Computed values

## *Ti(NH)F → *Ti(NH) + *F on the N/Ti-terminated TiN(100) facet
rev-vdW-DF2 results
breaking Ti-F bond distance at the TS: 3.40 Å
imaginary frequency of the transition state (magnitude, rigid slab): 155 cm^-1
Bader charge on the adsorbate in the transition state (net): -0.66 e
E_ZPE(TS) − E_ZPE(IS): -0.04 eV